Calculated properties

According to r2SCAN, an O atom (bonded to 2 In, 1 Ga and 1 Zn; 3.16 Å from the defect) at an O vacancy (charge 0; the missing O was bonded to 3 In and 1 Ga; nearest metals In at 1.9 Å, In at 2.0 Å, In at 2.5 Å, Ga at 2.5 Å and Ga at 2.9 Å) in glassy InGaZnO4 (remark: such values missed their lab check; a learned potential made the glass) has a ¹⁷O NMR quadrupolar coupling parameter C_Q of 2.94 MHz and an EFG asymmetry parameter η of 0.80.